Computed values

gaseous ZrOBr2, name: dibromooxozirconium
functional: ωB97M-V without VV10//ωB97X-D3(BJ)
electric dipole moment: 1.93 D

amorphous 2:1:3 indium-gallium-zinc oxide, H atom (neighbours Ga at 1.61 Å (which has 3 O), In at 2.04 Å (5 O); nearest O at 2.56 and 2.68 Å; H at 2.19 Å) at an O vacancy holding two H (charge 0; as two H on metals; the missing O was bonded to 1 In, 1 Ga and 2 Zn; nearest metals Ga at 1.9 Å, Zn at 2.1 Å, Zn at 2.1 Å, In at 2.4 Å and Zn at 3.3 Å)
functional: HSE06 on r2SCAN geometries
remark: such values missed their lab check, which had only other elements; a learned potential made the glass
²H QCC (C_Q): 0.091 MHz
electric field gradient asymmetry parameter: 0.03

(0001)-oriented β-Si3N4 with surface concentrations of 6.0 × 10¹⁴ OH/cm² and 6.0 × 10¹⁴ NH/cm², Hf atom (in C8H25HfN4; bonded to 4 N, and to O of the surface) of reacted Hf(NMe2)4 (turned into C8H25HfN4 (with H from the slab, on O)), coverage 0.67 per nm²
functional: HSE06 ΔSCF on r2SCAN+rVV10 geometries
remark: its lab check passed, but had no case like this; the surface is metastable, as it has a lower form; its calibration, in a metal, may not carry over; other products may be lower; less sure for a transition metal in a compound
Hf 4f7/2 core-level binding energy (CLBE, from the surface's pre-adsorption vacuum level, aligned to one measured peak): 20.67 eV

gas-phase reaction cyclo[CH(CH3)CH2CH2CH2CH2] → cyclo[CH2CH2CH2CH2CH] + CH3
functional: RPBE//PBE0-D3(BJ)
enthalpy of reaction at 298 K: 311.6 kJ mol⁻¹

(001)-oriented monoclinic ZrO2 on amorphous SiO2, O atom (bonded to 2 Si at 1.69 Å and 1 Zr at 2.37 Å; 0.5 Å into the amorphous SiO2 from the interface) in a stack
functional: DFT-HSE06
remark: one small model of the interface
IAO atomic charge of oxygen in the electronic ground state: -0.90 e

Si3Ge (P-4m2) with Sb on 12.5% of the Ge sites (1.5×10²¹ cm⁻³), ordered alloy, periodic array of neutral dopants, at the undoped r2SCAN lattice, no spin-orbit coupling
functional: DFT-r2SCAN
remark: the same calculation in HSE06 missed its lab check
theoretical change in E_g on adding as many electrons to the undoped host in jellium: -0.006 eV

water-solvated [Au(NH3)(OH)] complex, linear, singlet
functional: B3LYP-D4/C-PCM with no outer waters
d(O–H) of the most positively charged hydrogen: 0.969 angstrom
ZPE: 133.8 kJ mol⁻¹
CN_Au: 2

Mg and Ti co-doped wurtzite Al0.67Sc0.33N (8.33% and 8.33% of cation sites, respectively), stress-free, one quasi-random Al24Sc16Ti4Mg4N48 cell, lowest unconstrained path found for polarization reversal in 48 formula units
functional: r2SCAN+rVV10
remark: not checked against measurements
ferroelectric switching energy barrier: 18.5 meV per formula unit

monoclinic ZrO2, substitutional Te on the O site, on the O site with 3 Zr neighbours at a mean 2.09 Å, net spin 1 μB at charge +1 and 0 μB at charge 0
functional: DD-r2SCAN
remark: it has rearranged away from the named sites; one charge is never the lowest (negative U)
charge-state transition level (0/1+) referenced to the VBM: 3.00 eV
charge-state transition level (0/1+) under the CBM: 3.01 eV

amorphous SiO2 with 4.1 OH per nm², reaction O-H* + Ru(PhEt)(Et-chd) → O-Ru(PhEt)(Et-chd·H)* (Ru(PhEt)(Et-chd) = (1-ethyl-1,4-cyclohexadiene)(ethylbenzene)ruthenium) at a full inhibitor layer of bis(dimethylamino)dimethylsilane (bound by SiMe2(NMe2)2 + H* → SiC4H12N* + C2H7N; 2.1 per nm²), less one molecule per cell,, 1.45 nm² cell, gas at 10 Pa
functional: transition-state theory on HSE06-D3(BJ)//r2SCAN+rVV10
remark: not checked against measurements; a spectator ligand has slipped on or left its metal; one patch of a glass that a learned potential made; the reference layer relaxed to a lower form; the slab has a lower form; with estimated vibrations
activation energy for reaction out of the adsorbed state from the Arrhenius equation at 250 °C: 2.00 eV
log10 of the surface reaction rate constant relative to the adsorbed state, k in s⁻¹, T = 250 °C: -6.3
log10 of the backward rate constant (s⁻¹) at 250 °C: 6.6
log10 of forward reaction events per site per second at 250 °C, disregarding the reverse reaction: -11.4

gas-phase reaction SbCl2(SH) → SbCl2 + SH
functional: ωB97M(2)//PBE0-D3(BJ)
remark: not checked against measurements
ΔH_diss(298 K) of the bond: 256.0 kJ mol⁻¹

amorphous 1:3:2 indium-gallium-zinc oxide, O atom (bonded to 1 In and 2 Ga; 3.38 Å from the defect) at interstitial H (charge +1; as a hydroxyl; nearest metals Zn at 2.4 Å, In at 2.5 Å, In at 2.8 Å, Ga at 2.9 Å and Zn at 2.9 Å)
functional: DFT-r2SCAN
remark: not checked against measurements; a learned potential made the glass; without the cell's charged background, about 0.2 eV higher per unit of positive charge; with the core hole its sign may differ
O 1s binding energy shift in the initial-state approximation, relative to the O mean in the pristine film: 0.01 eV
initial-state O 1s core-level shift (CLS) from the same atom's binding energy in the pristine structure: 0.01 eV

diamond cubic Si in Fd-3m, interstitial Fe, charge +1, spin 3/2, about C3v symmetry, nucleus: Si with 4 Si at 2.33 to 2.39 Å and 1 Fe at 2.47 Å, 2.47 Å from the atom with the most spin
functional: r2SCAN on HSE06 geometries
spin-up minus spin-down electron count in the atom's Voronoi cell: 0.027 electrons

bare RuAl(110), C atom (bonded to O and Co, and to 2 Ru and Al of the surface; one of 2 alike) of intact adsorbed CoCp(CO)2, coverage 1.00 per nm²
functional: r2SCAN+rVV10
bonded C–O distance: 1.24 angstrom
bonded C–Co distance: 1.98 angstrom
shortest adsorbate–surface C–Ru distance: 1.97 angstrom
maximum bond length r_max(C–Ru_surf): 2.27 angstrom
distance from adsorbate C to the bonded surface Al atom: 2.26 angstrom
height relative to the topmost heavy atom of the surface before adsorption: 1.5 angstrom

amorphous 2:1:1 indium-gallium-zinc oxide, In atom (neighbours O at 2.10, 2.11, 2.20 and 2.22 Å; H at 1.80 Å; nearest metal In at 3.28 Å; 1.8 Å from the defect) at an O vacancy holding one H (charge +1; as H on metal; the missing O was bonded to 3 In and 1 Zn; nearest metals In at 1.9 Å, In at 2.5 Å, Zn at 2.6 Å, In at 2.7 Å and In at 3.3 Å)
functional: HSE06 on r2SCAN geometries
remark: such values missed their lab check, which had only other elements; a learned potential made the glass; includes a lasting rearrangement of the glass
¹¹⁵In C_Q: -251 MHz
electric field gradient asymmetry parameter: 0.29

CoSi in P213, randomly distributed substitutional B on Si sites, 3.1 per 100 lattice sites, or 6% of the Si sites
functional: r2SCAN on PBEsol geometries
approx. Co share of PDOS(E_F): 96 %
approx. Si share of PDOS(E_F): 3 %
approx. B share of PDOS(E_F): 1 %